Calculated properties

Within DFT (PBEsol), ScInN2 (P4/mmm) (+0.5% uniaxial strain along [110]) (remark: doubtful) is found to have a hole effective mass mh* harmonically averaged over directions of 0.516 m0.
A freestanding sheet of scandium chloride (ScCl3) (lattice parameters set to FeCl3 values) was studied in DFT (PBE), where its hole effective mass mh* harmonically averaged over directions equals 0.772 m0.
Within r2SCAN meta-GGA, In4P3As (Amm2, orthorhombic) is found to have a hole effective mass mh* harmonically averaged over directions of 0.146 m0.
AlGaSb2 (P-4m2) was studied in DFT (PBEsol), where its hole effective mass mh* harmonically averaged over directions equals 0.064 m0.
Within DFT (PBEsol), PbZnZr2O6 (P4/mmm, tetragonal) (remark: doubtful: the gap is so narrow that the bands may be inverted) is found to have a hole effective mass mh* harmonically averaged over directions of 1.679 m0.
Within DFT (PBEsol), HfSn3O8 (P2/m, monoclinic) (ε_biax = +1.2% in the (001) plane) is found to have a hole effective mass mh* harmonically averaged over directions of 1.587 m0, a total energy per atom referenced to zero strain of 2.818 meV atom⁻¹ and a half-trace of the in-plane stress tensor (compression negative) of 3.214 GPa.
A freestanding sheet of InGaS2 (biaxial strain ε∥ = +0.5%) was studied in DFT (PBEsol), where its hole effective mass mh* harmonically averaged over directions equals 3.600 m0, its total energy per atom referenced to zero strain equals 0.249 meV atom⁻¹ and its average in-plane stress (tensile positive) equals 0.459 N/m.
SrPbTi2O6 (P4mm) was studied in r2SCAN meta-GGA, where its hole effective mass mh* harmonically averaged over directions equals 1.514 m0.